orthorhombic GaAlNSb in Pmc21 was studied in PBEsol, where its Debye characteristic temperature from elastic data equals 333.4 K.